Calculated properties

- amorphous In-Ga-Zn oxide (In:Ga:Zn = 2:1:2), Ga atom (neighbours O at 1.80, 1.84, 1.87 and 1.98 Å; nearest metal Zn at 2.89 Å), defect-free, quenched sample 6: HSE06 ΔSCF on r2SCAN geometries (remark: not checked against measurements; a learned potential made the glass) core-level Ga 2p binding-energy shift (relative to its element's mean in the defect-free film) 0.16 eV
- non-crystalline In-Ga oxide of metal composition In:Ga = 1:2, Ga atom (neighbours O at 1.85, 1.87 and 1.88 Å; H at 1.60 Å; nearest metal Ga at 3.06 Å; 1.6 Å from the defect) at an O vacancy holding one H (charge +1; as H on metal; the missing O was bonded to 1 In and 2 Ga; nearest metals Ga at 1.8 Å, Ga at 1.9 Å, In at 2.1 Å, Ga at 3.0 Å and Ga at 3.3 Å): LAK ΔSCF on r2SCAN geometries (remark: not checked against measurements; a learned potential made the glass; without the cell's charged background, about 0.2 eV higher per unit of positive charge) core-level Ga 2p binding-energy shift (relative to its element's mean in the defect-free film) 0.30 eV
- amorphous InGaZnO_x (In/Ga/Zn molar ratio 2/1/3), Ga atom (with a share of the trapped electrons; neighbours O at 1.84, 1.92 and 1.95 Å; nearest metal In at 2.67 Å; 3.8 Å from the defect) at interstitial H (charge -1; as a hydroxyl; nearest metals In at 2.5 Å, In at 2.5 Å, Zn at 2.9 Å, In at 2.9 Å and Zn at 3.0 Å): LAK ΔSCF on r2SCAN geometries (remark: not checked against measurements; a learned potential made the glass; metals trap two of the electrons, and in HSE06 such forms are almost never as stable as charge +1; includes a lasting rearrangement of the glass; without the cell's charged background, about 0.2 eV higher per unit of positive charge) core-level Ga 2p binding-energy shift (relative to its element's mean in the defect-free film) -0.46 eV
- non-crystalline In-Ga oxide of metal composition In:Ga = 1:5, Ga atom (with a share of the trapped electrons; neighbours O at 1.89, 1.90 and 1.92 Å; nearest metal In at 2.66 Å; 1.52 Å from the defect) at an O vacancy (charge 0; the missing O was bonded to 1 In and 2 Ga; nearest metals Ga at 1.5 Å, In at 1.8 Å, Ga at 2.3 Å, Ga at 3.2 Å and Ga at 3.4 Å): LAK ΔSCF on r2SCAN geometries (remark: not checked against measurements; a learned potential made the glass) core-level Ga 2p binding-energy shift (relative to its element's mean in the defect-free film) -0.40 eV
- zinc blende GaP (F-43m), Tc on the Ga site, charge 0, atom: Ga with 4 P at 2.36 to 2.38 Å, 3.9 Å from the defect: HSE06 ΔSCF on r2SCAN geometries (remark: such values missed their lab check, which had only other elements; one k-point can split like atoms by about 0.3 eV) core-level Ga 2p binding-energy shift (relative to the perfect crystal) -0.09 eV
- amorphous Ga-Zn oxide (Ga:Zn = 1:2), nearest metal to an H on metal at interstitial H (charge -1): HSE06 ΔSCF on r2SCAN geometries (remark: not checked against measurements; a learned potential made the glass; without the cell's charged background, about 0.2 eV higher per unit of positive charge; some sites include a lasting rearrangement of the glass; most sites probably have a lower form) core-level Ga 2p binding-energy shift (relative to its element's mean in the defect-free film, mean over 7 sites where that is Ga) -0.15 eV, core-level Ga 2p binding-energy shift (relative to its element's mean in the defect-free film, lowest of 7 sites where that is Ga) -0.55 eV, core-level Ga 2p binding-energy shift (relative to its element's mean in the defect-free film, highest of 7 sites where that is Ga) 0.14 eV, core-level Zn 2p binding-energy shift (relative to its element's mean in the defect-free film, mean over 22 sites where that is Zn) -0.04 eV, core-level Zn 2p binding-energy shift (relative to its element's mean in the defect-free film, lowest of 22 sites where that is Zn) -0.44 eV, core-level Zn 2p binding-energy shift (relative to its element's mean in the defect-free film, highest of 22 sites where that is Zn) 0.48 eV
- glassy Ga2O3, Ga atom (neighbours O at 1.87, 1.93, 1.93, 1.95 and 1.97 Å; nearest metal Ga at 2.86 Å), sample 8, generated by quenching, no defect introduced: LAK ΔSCF on r2SCAN geometries (remark: not checked against measurements; a learned potential made the glass) core-level Ga 2p binding-energy shift (relative to its element's mean in the defect-free film) -0.10 eV
- non-crystalline Ga-Zn oxide of metal composition Ga:Zn = 1:1, Ga atom (neighbours O at 1.81, 1.88, 1.90 and 2.25 Å; H at 1.66 Å; nearest metal Zn at 2.75 Å; 1.66 Å from the defect) at an O vacancy holding one H (charge -1; as H on metal; the missing O was bonded to 2 Ga and 1 Zn; nearest metals Zn at 1.7 Å, Ga at 1.9 Å, Zn at 2.5 Å, Zn at 3.0 Å and Ga at 3.1 Å): r2SCAN ΔSCF (remark: not checked against measurements; a learned potential made the glass; metals trap two of the electrons; includes a lasting rearrangement of the glass; without the cell's charged background, about 0.2 eV higher per unit of positive charge) core-level Ga 2p binding-energy shift (relative to its element's mean in the defect-free film) -0.10 eV
- amorphous HfO2 film on amorphous InGaZnO4, Ga atom (bonded to 5 O at 1.85 to 2.20 Å; 3.3 Å from the defect's centre; 4.1 Å into the amorphous InGaZnO4 from the interface) at interstitial H (charge +1; 6.8 Å into the amorphous InGaZnO4 from the interface) in a stack: HSE06 ΔSCF (remark: atoms' shifts narrowly missed their lab check; one small model of the interface) core-level Ga 2p binding-energy shift (relative to the same atom without the defect) 0.50 eV
- zinc-blende GaAs (F-43m), As on Ga's site next to As on Ga's site, charge +2, atom: Ga with 4 As at 2.42 to 2.50 Å, 4.1 Å from the defect: r2SCAN ΔSCF (remark: such values missed their lab check, which had only other elements; one k-point can split like atoms by about 0.3 eV) core-level Ga 2p binding-energy shift (relative to the perfect crystal) 0.62 eV, initial-state part of the Ga 2p shift (relative to the perfect crystal) 0.64 eV, final-state (screening) part of the Ga 2p shift (relative to the perfect crystal) -0.02 eV
- rutile TiO2 (P42/mnm), aluminum–gallium defect pair (Al_Ti–Ga_Ti), charge -2, atom: Ga with 6 O at 1.96 to 1.99 Å, part of the defect: PBEsol ΔSCF on r2SCAN geometries (remark: such values missed their lab check, which had only other elements) core-level Ga 2p binding-energy shift (relative to Ga on Ti's site at charge -1) 0.01 eV
- wurtzite GaN (P63mc), Rh on Ga's site, charge +2, atom: Ga with 4 N at 1.92 to 2.02 Å, 3.2 Å from the defect: r2SCAN ΔSCF (remark: such values missed their lab check, which had only other elements) core-level Ga 2p binding-energy shift (relative to the perfect crystal) 0.83 eV, initial-state part of the Ga 2p shift (relative to the perfect crystal) 0.92 eV, final-state (screening) part of the Ga 2p shift (relative to the perfect crystal) -0.09 eV
- amorphous InGaZnO_x (In/Ga/Zn molar ratio 1/2/1), Ga atom (with a share of the trapped electrons; neighbours O at 1.91, 1.91 and 1.95 Å; nearest metal Ga at 2.48 Å; 1.52 Å from the defect) at an O vacancy (charge 0; the missing O was bonded to 1 In and 2 Ga; nearest metals Ga at 1.5 Å, Ga at 1.8 Å, In at 2.9 Å, In at 2.9 Å and Zn at 3.2 Å): LAK ΔSCF on r2SCAN geometries (remark: not checked against measurements; a learned potential made the glass) core-level Ga 2p binding-energy shift (relative to its element's mean in the defect-free film) -0.49 eV
- amorphous InGaZnO_x (In/Ga/Zn molar ratio 1/1/4), Ga atom (neighbours O at 1.79, 1.83, 1.84 and 1.94 Å; nearest metal In at 3.04 Å), sample 6, generated by quenching, no defect introduced: HSE06 ΔSCF on r2SCAN geometries (remark: not checked against measurements; a learned potential made the glass) core-level Ga 2p binding-energy shift (relative to its element's mean in the defect-free film) 0.19 eV
- non-crystalline Ga-Zn oxide of metal composition Ga:Zn = 2:1, Ga atom (neighbours O at 1.78, 1.85, 1.86 and 1.90 Å; nearest metal Ga at 2.85 Å), sample 7, generated by quenching, no defect introduced: LAK ΔSCF on r2SCAN geometries (remark: not checked against measurements; a learned potential made the glass) core-level Ga 2p binding-energy shift (relative to its element's mean in the defect-free film) -0.03 eV
- non-crystalline Ga-Zn oxide of metal composition Ga:Zn = 5:1, Ga atom (with a share of the trapped electrons; neighbours O at 1.87, 1.88 and 1.93 Å; nearest metal Ga at 2.40 Å; 1.57 Å from the defect) at an O vacancy (charge 0; the missing O was bonded to 3 Ga; nearest metals Ga at 1.4 Å, Ga at 1.6 Å, Ga at 2.6 Å, Ga at 3.3 Å and Ga at 3.3 Å): r2SCAN ΔSCF (remark: not checked against measurements; a learned potential made the glass; includes a lasting rearrangement of the glass) core-level Ga 2p binding-energy shift (relative to its element's mean in the defect-free film) -0.28 eV